formula & space group & case & functional & remark & result \\
\hline
YAG (yttrium aluminium garnet) & Ia-3d, No. 230 & point defect $\mathrm{Ag_{i}}$ & r2SCAN & this charge state isn't settled & nearest-neighbour Ag–O distance, charge state +4 1.91 angstrom \\
ZrSiO4 & I41/amd & Ag on Si's site & DD-RSH-CAM & - & nearest-neighbour Ag–O distance, charge state +3 1.83 angstrom; distance of the Ag atom from the lattice site, charge +3 1.20 angstrom; nearest-neighbour Ag–O distance, charge state +2 1.83 angstrom; distance of the Ag atom from the lattice site, charge +2 1.12 angstrom; nearest-neighbour Ag–O distance, charge state +1 1.86 angstrom; distance of the Ag atom from the lattice site, charge +1 1.03 angstrom \\